Computed values

isolated In adatom on Mo(100) by transition-state theory on RPBE with PBEsol's prefactor (remark: the same calculation in r2SCAN+rVV10 missed its lab check on barriers; the prefactor is assumed, and may be tenfold off) => k_ex per path, adatom ↔ surface atom (T = 25 °C) 1.7e-08 s⁻¹, k_ex per path, adatom ↔ surface atom (T = 100 °C) 0.00021 s⁻¹, k_ex per path, adatom ↔ surface atom (T = 250 °C) 9.3 s⁻¹, k_ex per path, adatom ↔ surface atom (T = 400 °C) 3600 s⁻¹
a single Ni adatom on Ta(100) by transition-state theory on PBEsol with r2SCAN+rVV10's prefactor (remark: the same calculation in r2SCAN+rVV10 missed its lab check on barriers; the prefactor is assumed, and may be tenfold off) => k_ex per path, adatom ↔ surface atom (T = 25 °C) 4.8e-18 s⁻¹, k_ex per path, adatom ↔ surface atom (T = 100 °C) 4.8e-12 s⁻¹, k_ex per path, adatom ↔ surface atom (T = 250 °C) 3.3e-05 s⁻¹, k_ex per path, adatom ↔ surface atom (T = 400 °C) 0.21 s⁻¹
a single Pt adatom on Ag(110) by transition-state theory on r2SCAN+rVV10 (remark: this method missed its lab check on barriers; the adatom is metastable, as it's lower once it enters or rearranges the surface; the prefactor is assumed, and may be tenfold off) => k_ex per path, adatom ↔ surface atom (T = 25 °C) 8.5e+07 s⁻¹, k_ex per path, adatom ↔ surface atom (T = 100 °C) 6.4e+08 s⁻¹, k_ex per path, adatom ↔ surface atom (T = 250 °C) 6.4e+09 s⁻¹, k_ex per path, adatom ↔ surface atom (T = 400 °C) 2.3e+10 s⁻¹
a single Co adatom on Cu(111) with Mg in a quarter of its top layer by transition-state theory on PBEsol with r2SCAN+rVV10's prefactor (remark: not checked against measurements; the added element's arrangement is assumed; the prefactor is assumed, and may be tenfold off) => k_ex per path, adatom ↔ surface atom (T = 25 °C) 0.0090 s⁻¹, k_ex per path, adatom ↔ surface atom (T = 100 °C) 8.3 s⁻¹, k_ex per path, adatom ↔ surface atom (T = 250 °C) 20000 s⁻¹, k_ex per path, adatom ↔ surface atom (T = 400 °C) 1.5e+06 s⁻¹